First-principles data

Formula; Case; Theory; Remark; Result
fluorine-on-oxygen substitutional defect in InGaZnO4 (amorphous, 270 K/ps cooling); mean over sites; HISS + transition-state theory with r2SCAN prefactors; "a learned potential made the glass; not checked against measurements; a lower hop is often missed; one hop doesn't show how mobile it is; leaves out hops that are too fast for the theory, which lowers the mean"; "log10 Γ for the lowest-barrier hop of F to another site, Γ in s⁻¹, q = +1, 100 °C -6.9; log10 Γ for the lowest-barrier hop of F to another site, Γ in s⁻¹, q = +1, 250 °C -1.1; log10 Γ for the lowest-barrier hop of F to another site, Γ in s⁻¹, q = +1, 400 °C 2.1"
interstitial N2 molecule in a-InGaZnO of composition In:Ga:Zn = 4:2:3; mean over sites beside voids; HSE06 (relaxed in HSE06) + transition-state theory with r2SCAN prefactors; "a learned potential made the glass; not checked against measurements; a lower hop is often missed; one hop doesn't show how mobile it is"; "log₁₀(k/s⁻¹) of the lowest-barrier N2 migration hop at 100 °C, q = 0 -13.4; log₁₀(k/s⁻¹) of the lowest-barrier N2 migration hop at 250 °C, q = 0 -6.0; log₁₀(k/s⁻¹) of the lowest-barrier N2 migration hop at 400 °C, q = 0 -1.8"
O vacancy holding one H in amorphous In-La oxide (In:La = 5:1); mean over sites; HSE06 + transition-state theory with r2SCAN prefactors; "a learned potential made the glass; not checked against measurements; in r2SCAN it would probably ionise first at some sites"; "log10 k_hop(100 °C) in s⁻¹, minimum-E_a transfer of H from a metal cation to a lattice oxygen giving OH, charge state +1 -2.9; log10 k_hop(250 °C) in s⁻¹, minimum-E_a transfer of H from a metal cation to a lattice oxygen giving OH, charge state +1 1.6; log10 k_hop(400 °C) in s⁻¹, minimum-E_a transfer of H from a metal cation to a lattice oxygen giving OH, charge state +1 4.2"
O at an interstitial site in amorphous In-Ga-Zn oxide (In:Ga:Zn = 1:3:2 at. ratio); mean over sites; HSE06 + transition-state theory with r2SCAN prefactors; "a learned potential made the glass; not checked against measurements; it may sooner change its charge at some sites; a lower hop is often missed"; "log₁₀ of the minimum-barrier hop rate (per s) of the spare O²⁻ ion, charge -2, at 100 °C 0.2; log₁₀ of the minimum-barrier hop rate (per s) of the spare O²⁻ ion, charge -2, at 250 °C 3.9; log₁₀ of the minimum-barrier hop rate (per s) of the spare O²⁻ ion, charge -2, at 400 °C 5.9"
interstitial H2 molecule in a-InGaZnO of composition In:Ga:Zn = 3:2:1; mean over sites beside voids; r2SCAN + transition-state theory; "a learned potential made the glass; not checked against measurements"; "log₁₀(k/s⁻¹) of the lowest-barrier H2 migration hop at 100 °C, q = 0 -0.9; log₁₀(k/s⁻¹) of the lowest-barrier H2 migration hop at 250 °C, q = 0 2.9; log₁₀(k/s⁻¹) of the lowest-barrier H2 migration hop at 400 °C, q = 0 5.0"
interstitial H2 molecule in a-GaZnO with Ga:Zn = 1:5; mean over sites beside voids; r2SCAN + transition-state theory; "a learned potential made the glass; not checked against measurements"; "log₁₀(k/s⁻¹) of the lowest-barrier H2 migration hop at 100 °C, q = 0 0.4; log₁₀(k/s⁻¹) of the lowest-barrier H2 migration hop at 250 °C, q = 0 3.7; log₁₀(k/s⁻¹) of the lowest-barrier H2 migration hop at 400 °C, q = 0 5.6"
interstitial H in amorphous In-Sn-Zn oxide (In:Sn:Zn = 4:1:1); mean over sites; DD-PBE0 + transition-state theory with r2SCAN prefactors; "a learned potential made the glass; not checked against measurements; only 5 of 18 sites gave a value; in r2SCAN it would probably ionise first at some sites; a larger cell would probably lower r2SCAN's barrier at most sites"; "log10 k_hop(100 °C) in s⁻¹, minimum-E_a transfer of H from a metal cation to a lattice oxygen giving OH, charge state -1 3.4; log10 k_hop(250 °C) in s⁻¹, minimum-E_a transfer of H from a metal cation to a lattice oxygen giving OH, charge state -1 6.3; log10 k_hop(400 °C) in s⁻¹, minimum-E_a transfer of H from a metal cation to a lattice oxygen giving OH, charge state -1 8.0"
O_i in amorphous Ga2O3; mean over sites; DD-PBE0 + transition-state theory with r2SCAN prefactors; "a learned potential made the glass; not checked against measurements; a lower hop is often missed"; "log₁₀ of the minimum-barrier hop rate (per s) of the spare O²⁻ ion, charge -2, at 100 °C -0.4; log₁₀ of the minimum-barrier hop rate (per s) of the spare O²⁻ ion, charge -2, at 250 °C 3.5; log₁₀ of the minimum-barrier hop rate (per s) of the spare O²⁻ ion, charge -2, at 400 °C 5.6"
interstitial O2 molecule in a-InGaO with In:Ga = 1:1; mean over sites beside voids; HISS + transition-state theory with r2SCAN prefactors; "a learned potential made the glass; not checked against measurements; only 4 of 8 sites gave a value; it may sooner change its charge at most sites; a lower hop is often missed; one hop doesn't show how mobile it is"; "log₁₀(k/s⁻¹) of the lowest-barrier O2 migration hop at 100 °C, q = 0 -25.6; log₁₀(k/s⁻¹) of the lowest-barrier O2 migration hop at 250 °C, q = 0 -14.8; log₁₀(k/s⁻¹) of the lowest-barrier O2 migration hop at 400 °C, q = 0 -8.7"
H at an interstitial site in amorphous In-Sn-Zn oxide (In:Sn:Zn = 3:1:2 at. ratio); mean over sites; HSE06 (relaxed in HSE06) + transition-state theory with r2SCAN prefactors; "a learned potential made the glass; not checked against measurements; only 5 of 18 sites gave a value; in r2SCAN it would probably ionise first at some sites; a larger cell would probably lower r2SCAN's barrier at most sites"; "log10 k_hop(100 °C) in s⁻¹, minimum-E_a transfer of H from a metal cation to a lattice oxygen giving OH, charge state -1 4.5; log10 k_hop(250 °C) in s⁻¹, minimum-E_a transfer of H from a metal cation to a lattice oxygen giving OH, charge state -1 6.9; log10 k_hop(400 °C) in s⁻¹, minimum-E_a transfer of H from a metal cation to a lattice oxygen giving OH, charge state -1 8.3"
interstitial O2 molecule in a-GaZnO with Ga:Zn = 2:1; mean over sites beside voids; DD-PBE0 + transition-state theory with r2SCAN prefactors; "a learned potential made the glass; not checked against measurements; it may sooner change its charge at most sites; a lower hop is often missed; one hop doesn't show how mobile it is"; "log₁₀(k/s⁻¹) of the lowest-barrier O2 migration hop at 100 °C, q = 0 -9.4; log₁₀(k/s⁻¹) of the lowest-barrier O2 migration hop at 250 °C, q = 0 -3.4; log₁₀(k/s⁻¹) of the lowest-barrier O2 migration hop at 400 °C, q = 0 -0.1"
an O vacancy in amorphous In-Ga-Zn oxide (In:Ga:Zn = 2:1:3); mean over sites; HISS + transition-state theory with r2SCAN prefactors; "a learned potential made the glass; not checked against measurements; leaves out hops that are too fast for the theory, which lowers the mean"; log10(k/s⁻¹) for the lowest-barrier vacancy jump at 400 °C, q = +2 7.7
single hydrogen atom at an oxygen vacancy site in amorphous In-Ga-Sn oxide, cation ratio In:Ga:Sn = 4:1:1; mean over sites; HISS + transition-state theory with r2SCAN prefactors; "a learned potential made the glass; not checked against measurements; in r2SCAN it would probably ionise first at some sites"; "log10 k_hop(100 °C) in s⁻¹, minimum-E_a transfer of H from a metal cation to a lattice oxygen giving OH, charge state +1 -2.7; log10 k_hop(250 °C) in s⁻¹, minimum-E_a transfer of H from a metal cation to a lattice oxygen giving OH, charge state +1 1.8; log10 k_hop(400 °C) in s⁻¹, minimum-E_a transfer of H from a metal cation to a lattice oxygen giving OH, charge state +1 4.4"
substitutional Cl on the O site in amorphous In-Zn-O (In:Zn = 1:3); mean over sites; r2SCAN + transition-state theory; "a learned potential made the glass; not checked against measurements; a lower hop is often missed; one hop doesn't show how mobile it is"; "log10 Γ for the lowest-barrier hop of Cl to another site, Γ in s⁻¹, q = +1, 100 °C -13.1; log10 Γ for the lowest-barrier hop of Cl to another site, Γ in s⁻¹, q = +1, 250 °C -5.6; log10 Γ for the lowest-barrier hop of Cl to another site, Γ in s⁻¹, q = +1, 400 °C -1.5"